DFT results

Compound & Space group & System & Theory & Remark & WF [eV] \\
\hline
(110) tetragonal Cu$_{8}$Ir surface & I4/mmm & 10.8-Å-thick slab & optB86b-vdW & - & 4.7 \\
(001) rock-salt gallium monotelluride surface & - & 17.4-Å-thick slab & r2SCAN-L & - & 4.5 \\
PdSeS & P3m1 & sheet, 2 layers & r2SCAN+D3(BJ) & doubtful & 4.9 \\
Mg3ZnAl3Ge2 & P-62m & (10-10) surface, 5.8 Å film & GGA-PBEsol & - & 4.2 \\
(101) tetragonal Zn$_{5}$Cu$_{4}$Ag surface & P4/mmm & 11.2-Å-thick slab & r²SCAN & - & 4.4 \\
(110) tetragonal NiCr$_{4}$V$_{5}$ surface & P4/mmm & 4.1-Å-thick slab & r²SCAN & - & 4.7 \\
Cu$_{2}$Ag$_{2}$TeO$_{6}$ & - & (010)-oriented film, thickness t ≈ 9 Å (ordered-cell indices), Cr substitution at the outermost Cu sites & GGA-PBEsol & - & 4.3 \\
(100) monoclinic Ag$_{2}$Pd$_{5}$ surface & C2/c & 12.3-Å-thick slab & HSE06 & - & 4.9 \\
(100) tetragonal FeNaP surface & P4/nmm & 11.3-Å-thick slab & GGA-PBEsol & - & 3.5 \\
Ru2Co3 & - & (001) film, about 13 Å thick ({110} on the underlying cubic axes) & HSE06 & doubtful & 4.1 \\
(10$\bar{1}$0) rhombohedral AlPd$_{4}$YMg$_{2}$ surface & R$\bar{3}$m & 5.2-Å-thick slab & HSE06 & - & 3.6 \\
GaInZn & - & (001)-oriented film, thickness t ≈ 12 Å (ordered-cell indices), Cd substitution at the outermost Ga sites & HSE06 & - & 3.7 \\
(110) cubic RhNb$_{3}$ surface & Fm$\bar{3}$m & 4.5-Å-thick slab & r2SCAN+SOC & - & 4.3 \\
NbPt8 & I4/mmm & (001) surface, 5.9 Å film & r2SCAN+SOC & - & 5.3 \\
RhNb$_{4}$Ta$_{3}$ & - & (110)-oriented film, thickness ≈ 9 Å, V substituted for the outermost Nb & HSE06 & doubtful & 4.1 \\
(11$\bar{2}$0) hexagonal AuBaGe surface & P$\bar{6}$m2 & 8.9-Å-thick slab & LDA & - & 2.9 \\